Calculated properties

cubic intermetallic Pd3In (Pm-3m), +1.6% [111] uniaxial strain by HSE03 -> mean density of states in a window of roughly ±0.2 eV centred on E_F 0.514 states/eV per atom, average v_F 5.379 10⁵ m/s
SrGaSiH (P3m1), +2.4% biaxial strain in the (10-10) plane, other dimensions held by GGA-PBEsol -> calculated minimum vertical band gap 0.843 eV